Simulation summary

| crystal | space group | case | lab value | method | remark | result |
|---|---|---|---|---|---|---|
| Sn2MoO6 | Cmmm | (021) facet | - | r²SCAN | may be polar | surface energy 1.0 J/m2 |
| CaCu7O12 | Im-3 | - | - | r²SCAN | - | bulk modulus 198 GPa |
| MgSn | P4/mmm | - | - | Eliashberg theory (on r2SCAN's linear response, with PBEsol's spin-orbit correction) | - | coherence length without defects in r2SCAN, with any correction for spin-orbit coupling 239 nm; product of λ and the phonons' mean square energy 106.1 meV²; logarithmic mean energy of the phonons that couple in r2SCAN, with any correction for spin-orbit coupling 7.9 meV |
| BaTe3O7 | P21/c | (011) surface | - | r²SCAN | - | ionization energy 5.8 eV |
| BaPb6Sn2 | Immm | - | - | r²SCAN | - | energy of formation -0.1 eV/atom |
| Sc4AsSe3 | I4/mmm | - | - | r²SCAN | - | London penetration depth without defects in r2SCAN, with any correction for spin-orbit coupling 50 nm; coherence length without defects 2865 nm; product of λ and the phonons' mean square energy in r2SCAN, with any correction for spin-orbit coupling 149 meV²; logarithmic mean energy of the phonons that couple in r2SCAN, with any correction for spin-orbit coupling 18.0 meV |
| Y2O2Se (yttrium oxyselenide) | P-3m1 | - | - | r2SCAN+rVV10 | - | shear modulus 69 GPa; Young's modulus 174 GPa |
| La3BeCrS7 | P6_3 | - | - | r²SCAN | - | net moment 0.0 μB/atom |
| MgO | Fm-3m | - | formation enthalpy = -601.6 kJ/mol | r²SCAN | - | energy of formation -3.0 eV/atom |
| Mn4RhS8 | C2/m | - | - | time-dependent r2SCAN | - | main peak of electron energy loss by TDDFT 22.4 eV |
| K3AsSe4 | Pnma | - | - | r²SCAN | - | lattice thermal conductivity in its best direction at 300 K by the Boltzmann equation in r2SCAN 0.43 W/(m K) |
| DyCl3 (dysprosium chloride) | C2/m | temperature: 300 | - | r2SCAN+rVV10 | - | lattice thermal conductivity along c at 300 K by the Boltzmann equation in r2SCAN 0.57 W/(m K) |
| ordered Hg0.5Cd0.25Zn0.25S | I-42m | - | - | r2SCAN+rVV10 | - | lattice thermal conductivity along a at 300 K by the Boltzmann equation in r2SCAN 1.23 W/(m K); lattice thermal conductivity along b at 300 K by the Boltzmann equation in r2SCAN 1.23 W/(m K); lattice thermal conductivity along c at 300 K by the Boltzmann equation in r2SCAN 0.67 W/(m K); free path beyond which half of the heat is carried at 300 K by the Boltzmann equation in r2SCAN 6.6 nm; mean lattice thermal conductivity with one isotope of each element at 300 K by the Boltzmann equation in r2SCAN 1.06 W/(m K); share of the heat-carrying phonons' scattering that is by four-phonon collisions at 300 K by the Boltzmann equation in r2SCAN 39.0 % |
| laurionite-type lead hydroxyiodide | - | - | - | r²SCAN | - | net moment 0.0 μB/atom |
| Ho5S7 | C2/m | - | - | r2SCAN, with independent particles | - | film's extinction coefficient k at 365 nm 0.25; film's refractive index n at 365 nm 2.99 |
| TmCuTe2 | P3m1 | (10-12) facet | - | r²SCAN | - | surface energy 0.3 J/m2 |